First-principles data

## HoAl2 (Fd-3m)
WC results
remark: not the ground state
theoretical electronic band gap: 0.00 eV

## naldrettite (Pd2Sb)
r²SCAN results
theoretical electronic band gap: 0.00 eV

## V4W4Sn (No. 44)
GGA-PBEsol results
theoretical electronic band gap: 0.00 eV

## W3CrB4 (No. 44), -0.75% uniaxial strain along [100]
MS-B86bl results
theoretical electronic band gap: 0.00 eV

## ordered In0.6Al0.4As0.2Sb0.8 (No. 44)
r²SCAN results
theoretical electronic band gap: 0.53 eV

## TiAu4 (I4/m)
HSE12 results
theoretical electronic band gap: 0.00 eV

## Sr2MgS3 (No. 164)
HSE results
theoretical electronic band gap: 3.44 eV

## Nb3W2 (No. 12)
HSE results
theoretical electronic band gap: 0.00 eV

## Au2CdGeS4 (No. 31), +0.8% biaxial strain in the (100) plane
HSE results
theoretical electronic band gap: 2.05 eV

## K2TeBrCl5 (No. 107), -1.2% uniaxial strain along [100]
r²SCAN results
theoretical electronic band gap: 2.54 eV

## Pb3CdS4 (No. 31)
vdW-DF-cx results
theoretical electronic band gap: 0.51 eV

## Ta4Co7Ag (No. 166)
HSE results
theoretical electronic band gap: 0.00 eV

## Mg2LaNi (No. 63)
HSE results
theoretical electronic band gap: 0.00 eV

## C10H24P2O4 (No. 12), at 2 GPa
r2SCAN+D4 results
theoretical electronic band gap: 3.63 eV

## ordered Rb0.4Na0.6Br (No. 12), +0.5% uniaxial strain along [001]
HSE results
theoretical electronic band gap: 5.18 eV

## Zr2HfS2Se4 (No. 156)
PBEsol0 results
theoretical electronic band gap: 1.60 eV